- reaction Al(N(CH3)2)(CH3)2* → Al(N(CH3)2)(CH3)* + CH3* on Mo(110): harmonic transition-state theory on rev-vdW-DF2 (remark: this method missed its lab check on barriers; no saddle, as the path falls straight to the products) log10(k_rev/s⁻¹) at 300 °C, per site at unit coverages 7.8, reactive sticking coefficient at 300 °C (log10) 0.0
- Cl loss from adsorbed cyclo[CH(SiCl3)CHCHCHCH] to give adsorbed cyclo[CH(SiCl2)CHCHCHCH] and adsorbed Cl on Sc/Si-terminated ScSi(010) (axes ordered c < a < b): harmonic transition-state theory on r²SCAN+rVV10//rev-vdW-DF2 (remark: the same calculation in rev-vdW-DF2 missed its lab check on barriers; the program warned about an electronic state) log10(k_rev/s⁻¹) at 300 °C, per site at unit coverages -11.5
- reaction cyclo[CH2CH2CH2CH2CH2CH2]* → cyclo[CH2CH2CH2CH2CH2CH]* + H* on Al-terminated γ-TiAl(110): harmonic transition-state theory on optB88-vdW//rev-vdW-DF2 (remark: the same calculation in rev-vdW-DF2 missed its lab check on barriers; a lower minimum than the products' lies just after the saddle) log10(k_rev/s⁻¹) at 300 °C, per site at unit coverages 1.9
- reaction hfac* → CF3C(O)CC(CF3)O* + H* on Al-terminated θ-CuAl2(001), hfac: hexafluoroacetylacetonate: harmonic transition-state theory on RPBE//rev-vdW-DF2 (remark: the saddle has no imaginary mode on a rigid slab; the surface itself rearranges; a much lower path may exist) log10(k_rev/s⁻¹) at 300 °C, per site at unit coverages 1.7
- the reaction MoOCl4* → MoCl4* + O* on Si-terminated hexagonal MoSi2(10-11): harmonic transition-state theory on rev-vdW-DF2 (remark: this method missed its lab check on barriers; the surface itself rearranges; it probably has a faster way to split; only an estimate, as no saddle converged; further bonds break past the saddle) log10(k_rev/s⁻¹) at 300 °C, per site at unit coverages 7.3
- WOF3(ads) → WF3(ads) + O(ads) on Si-terminated tetragonal WSi2(112): harmonic transition-state theory on RPBE//rev-vdW-DF2 (remark: the surface itself rearranges; a much lower path may exist) log10(k_rev/s⁻¹) at 300 °C, per site at unit coverages 6.9
- SiH* decomposition to H* and Si* over the silicon-terminated (111) facet of C54 TiSi2: harmonic transition-state theory on rev-vdW-DF2 (remark: this method missed its lab check on barriers; the surface itself rearranges) log10(k_rev/s⁻¹) at 300 °C, per site at unit coverages 9.8
- elementary step MoF5* + * → MoF4* + F* on Mo3Si(110) with Si termination: harmonic transition-state theory on r²SCAN+rVV10//rev-vdW-DF2 (remark: the same calculation in rev-vdW-DF2 missed its lab check on barriers; a bond is so stretched that an adsorbate may be little more than its pieces; further bonds break past the saddle) log10(k_rev/s⁻¹) at 300 °C, per site at unit coverages 4.8
- surface reaction Ta(NH)I3(ads) → Ta(HI)NI2(ads) on N-terminated ε-TaN(10-11): harmonic transition-state theory on RPBE//rev-vdW-DF2 (remark: only an estimate, as no saddle converged; a reactant or product has no intact minimum) log10(k_rev/s⁻¹) at 300 °C 11.2
- WHBr4* dissociation to WBr4* + H* at the (110) surface of tungsten: harmonic transition-state theory on RPBE//rev-vdW-DF2 (remark: only an estimate, as no saddle converged; a reactant or product has no intact minimum) log10(k_rev/s⁻¹) at 300 °C, per site at unit coverages 7.0
- reaction Ru(cod)(CO)3* + O* → Ru(cod)(CO)2* + CO2* on Ru(0001), cod: 1,5-cyclooctadiene: harmonic transition-state theory on r²SCAN+rVV10//rev-vdW-DF2 (remark: the same calculation in rev-vdW-DF2 missed its lab check on barriers; only an estimate, as no saddle converged) log10(k_rev/s⁻¹) at 300 °C, per site at unit coverages 4.1
- dissociation of adsorbed SiHI3 into adsorbed SiHI2 and an adsorbed I atom on Si-terminated IrSi(011) (axes b < a < c): harmonic transition-state theory on RPBE//rev-vdW-DF2 (remark: it probably has a faster way to split; a reactant or product has no intact minimum) log10(k_rev/s⁻¹) at 300 °C, per site at unit coverages -7.9
- SiH(CH3)3* dissociation to Si(CH3)3* + H* at the (111) surface of iridium: harmonic transition-state theory on RPBE//rev-vdW-DF2 (remark: the path may rise further; it probably has a faster way to split; only an estimate, as no saddle converged) log10(k_rev/s⁻¹) at 300 °C, per site at unit coverages 3.3, reactive sticking coefficient at 300 °C (log10) -6.8
- the reaction OH* → H* + O* on Si-terminated PtSi(011) (axes b < a < c): harmonic transition-state theory on RPBE//rev-vdW-DF2 (remark: the surface itself rearranges) log10(k_rev/s⁻¹) at 300 °C, per site at unit coverages 3.7
- H* + NbBr2* → HBr* + NbBr* on Si-terminated NbSi2(10-12): harmonic transition-state theory on RPBE//rev-vdW-DF2 log10(k_rev/s⁻¹) at 300 °C, per site at unit coverages 10.5
- the reaction Si3H8* → SiH3SiH2* + SiH3* on Co/Si-terminated CoSi2(110): harmonic transition-state theory on optB88-vdW//rev-vdW-DF2 (remark: the same calculation in rev-vdW-DF2 missed its lab check on barriers; a bond is so stretched that an adsorbate may be little more than its pieces; a lower path, on which other bonds change too, may exist; it probably has a faster way to split; only an estimate, as no saddle converged; a reactant or product has no intact minimum) log10(k_rev/s⁻¹) at 300 °C, per site at unit coverages -4.7
- elementary step Mo(NH)F* + H* → Mo(NH)* + HF* on β-Mo2N(001) with mixed Mo/N termination: harmonic transition-state theory on r²SCAN+rVV10//rev-vdW-DF2 (remark: the same calculation in rev-vdW-DF2 missed its lab check on barriers; the program warned about an electronic state; the barrier may be far too high, as the path may not begin at the reactant's lowest pose) log10(k_rev/s⁻¹) at 300 °C, per site at unit coverages 10.0
- the reaction SiH2I2* → SiH2I* + I* on Si-terminated TaSi2(10-12): harmonic transition-state theory on rev-vdW-DF2 (remark: this method missed its lab check on barriers; the surface itself rearranges; it probably has a faster way to split) log10(k_rev/s⁻¹) at 300 °C, per site at unit coverages 3.9
- reaction RhO(Cp)* → Rh(Cp)* + O* on Rh(211): harmonic transition-state theory on rev-vdW-DF2 (remark: this method missed its lab check on barriers; the barrier may be far too high, as the path may not begin at the reactant's lowest pose) log10(k_rev/s⁻¹) at 300 °C, per site at unit coverages 7.8
- dissociation of adsorbed SiCl2I2 into adsorbed SiCl2I and an adsorbed I atom on Ni-terminated δ-Ni2Si(100) (axes b < a < c): harmonic transition-state theory on RPBE//rev-vdW-DF2 (remark: a bond is so stretched that an adsorbate may be little more than its pieces; the barrier may be too low, as DFT didn't follow the whole path) log10(k_rev/s⁻¹) at 300 °C, per site at unit coverages -4.2
- reaction of adsorbed CuCl with adsorbed B to give adsorbed Cu and adsorbed BCl on the (111) surface of copper: harmonic transition-state theory on r²SCAN+rVV10//rev-vdW-DF2 (remark: the same calculation in rev-vdW-DF2 missed its lab check on barriers; the saddle is only one stage's, and another may be higher; DFT didn't follow the whole path) log10(k_rev/s⁻¹) at 300 °C, per site at unit coverages 6.6
- the reaction Al(CH2CHCH2)I2* → AlI2* + CH2CHCH2* on Al/Co-terminated CoAl(110): harmonic transition-state theory on r²SCAN+rVV10//rev-vdW-DF2 (remark: the same calculation in rev-vdW-DF2 missed its lab check on barriers; a bond is so stretched that an adsorbate may be little more than its pieces; only an estimate, as no saddle converged; the slab's lower magnetic state isn't used) log10(k_rev/s⁻¹) at 300 °C, per site at unit coverages 2.0
- SiF3I* → SiF3* + I* on Ni/Si-terminated NiSi(111): harmonic transition-state theory on RPBE//rev-vdW-DF2 log10(k_rev/s⁻¹) at 300 °C, per site at unit coverages -4.0, reactive sticking coefficient at 300 °C (log10) -9.8
- AlI3* → AlI2* + I* on Al/Rh-terminated RhAl(110): harmonic transition-state theory on RPBE//rev-vdW-DF2 (remark: a pose with a barely broken bond is lower; it probably has a faster way to split; no saddle, as the path falls straight to the products) log10(k_rev/s⁻¹) at 300 °C, per site at unit coverages 8.6